First-principles data

Ca4Au2Se3 (P-3m1)
functional: the study of doping limits (r²SCAN, against HSE06's band edges)
p-type Fermi-level pinning energy above the valence-band maximum: 1.00 eV
CBM energy minus n-type Fermi-level pinning energy: -1.10 eV

Rh2Pt8Si5 (I4/mmm)
functional: r²SCAN
magnetic moment per atom: 0.0 μB/atom

Pd8InB (P3m1)
functional: r²SCAN
B0: 171 GPa

Cu16TcB15S32 (P-4)
functional: HSEsol
theoretical band gap in the presence of spin-orbit coupling: 1.73 eV
ρ: 4.25 g/cm³
energy relative to competing phases: 27 meV/atom

ScGaS2 (R-3m)
functional: r²SCAN
volume per atom: 21 Å³/atom

HgCd3Te2Se2 (Pmn21), (230) surface plane
functional: r²SCAN+rVV10
surface energy γ: 0.3 J/m2

ReRh (Pmma)
functional: r²SCAN
formation energy per atom: -0.2 eV/atom

Bi4Ge5BO17F (P1)
functional: r²SCANh
volume per atom: 14 Å³/atom

Sr4NiFeGe2O12 (P4/mmm)
functional: r²SCAN
shear elastic modulus: 117 GPa
Young modulus: 287 GPa

BaNdCdPSe2 (Cmcm), elements: metals
functional: r²SCAN
minimum site-exchange energy of two unlike atoms: 1.58 eV

Rb2Sr2Ca5 (P4/nmm)
functional: r²SCAN+rVV10
formation energy per atom: 0.1 eV/atom

NaCuI2 (P3m1)
functional: r²SCAN
formation energy per atom: -0.8 eV/atom

MgB2C2 (Pbcm), (001) surface
functional: RPBE
RPBE adsorption energy of C: 3.83 eV

Cu2PoO4 (I41/a), (211) surface plane
functional: r²SCAN+U+rVV10
remark: may be polar
surface energy γ: 1.2 J/m2

MgZn5O6 (P31m)
functional: HSE06
theoretical min. direct gap: 2.94 eV

Mg9In2N8 (C2)
functional: r²SCAN
formation energy per atom: -0.7 eV/atom